Cd3PbSn2S6 (Pm) was studied in r2SCAN meta-GGA, where its ΔEf equals -0.61 eV per atom.
Within r2SCAN meta-GGA, CdPt₄Sc (F4̄3m, no. 216) is found to have a ΔEf of -0.74 eV per atom.
Within optPBE-vdW, MgCd3SeTe3 (Pmm2) is found to have a ΔEf of -0.62 eV per atom.
CaI₆In₂Pb (R3, no. 146) was studied in DFT-LDA, where its ΔEf equals -1.21 eV per atom.
Within OFR2, Ba₃OTe₂ (P3̄m1, no. 164) is found to have a ΔEf of -2.01 eV per atom.
Within r2SCAN meta-GGA, Al₂Ni₅Zn (Cmmm, no. 65) is found to have a ΔEf of -0.46 eV per atom.
CGaOY (P6₃mc, no. 186) was studied in r2SCAN meta-GGA, where its ΔEf equals -1.55 eV per atom.
Within PET-OMat-S (machine-learned potential), C₅MoSi₃Ti (P3m1, no. 156) is found to have a ΔEf of 0.03 eV per atom.
Mo₃S₅Te₃Ti (P3m1, no. 156) was studied in GAM (remark: doubtful: it includes the strain energy of another functional's geometry), where its ΔEf equals -0.30 eV per atom.
Within PET-OMat-S (machine-learned potential), LaRuC2 (Amm2) is found to have a ΔEf of -0.21 eV per atom.
BaFS₂Sc (P4/mmm, no. 123) was studied in r2SCAN meta-GGA, where its ΔEf equals -2.93 eV per atom.
Within rev-vdW-DF2, Cu₈Mn (I4/mmm, no. 139) (remark: not the ground state; doubtful: it includes the strain energy of another functional's geometry) is found to have a ΔEf of 0.06 eV per atom.
AuCuTe₂ (P3m1, no. 156) was studied in SevenNet-l3i5 (machine-learned potential), where its ΔEf equals 0.00 eV per atom.
Within OFR2, KS₂Sc (P3̄m1, no. 164) is found to have a ΔEf of -1.89 eV per atom.
Within r2SCAN+SOC, CCa₂GeOs₂Si (Cm, no. 8) is found to have a ΔEf of -0.54 eV per atom.
VW2N3 (P-62c) was studied in DFT (PBEsol), where its ΔEf equals -0.75 eV per atom.
Within optB88-vdW, AsBi₂K₄PSr₄ (I4mm, no. 107) (remark: doubtful: it includes the strain energy of another functional's geometry) is found to have a ΔEf of -0.78 eV per atom.
CdMg₃S₃Se (R3m, no. 160) was studied in WC (remark: doubtful: it includes the strain energy of another functional's geometry), where its ΔEf equals -1.17 eV per atom.
Within DFT (PBEsol), Ga₂MgN₄Pb (Pmm2, no. 25) is found to have a ΔEf of -0.22 eV per atom.
Within r2SCAN meta-GGA, ordered Sc₀.₈₇₅Al₀.₁₂₅N (Cmmm, no. 65) is found to have a ΔEf of -2.05 eV per atom.
Within r2SCAN meta-GGA, O₆SSiSr (P312, no. 149) is found to have a ΔEf of -2.19 eV per atom.
CdNiSnSe4 (I-4) was studied in r2SCAN+rVV10 (remark: not the ground state), where its ΔEf equals -0.38 eV per atom.
Within vdW-DF3-opt1, InAl6Sb7 (R3m) (remark: doubtful: it includes the strain energy of another functional's geometry) is found to have a ΔEf of -0.18 eV per atom.
Within SCAN, GaN₆Sc₅ (Pmmm, no. 47) (remark: doubtful: it includes the strain energy of another functional's geometry) is found to have a ΔEf of -1.85 eV per atom.
Within DFT-LDA, BrCaCsI₃Rb (Imm2, no. 44) is found to have a ΔEf of -1.97 eV per atom.
Within MACE-MPA-0 (machine-learned potential), CoPd₇ (I4/mmm, no. 139) is found to have a ΔEf of 0.01 eV per atom.
Within HSE06 hybrid DFT, GaHf₄InNb₄ (Cmmm, no. 65) is found to have a ΔEf of -0.17 eV per atom.
Within DFT-LDA, ordered In₀.₅Al₀.₅Se (C2/c, no. 15) (remark: doubtful: it includes the strain energy of another functional's geometry) is found to have a ΔEf of -0.64 eV per atom.
Cr₂InN₃Y₆ (C2/m, no. 12) was studied in MACE-MPA-0 (machine-learned potential) (remark: not the ground state), where its ΔEf equals -0.65 eV per atom.
Within SOGGA11, Cs₂GeHgSe₄ (I4̄, no. 82) (remark: doubtful: it relaxed to a cell whose proportions differ from the given one's by over 8%) is found to have a ΔEf of -0.61 eV per atom.
Rb2NaP (P63/mmc) was studied in DFT (PBEsol), where its ΔEf equals -0.23 eV per atom.
Within DFT (PBEsol), La2Ir2Au (Immm) is found to have a ΔEf of -0.64 eV per atom.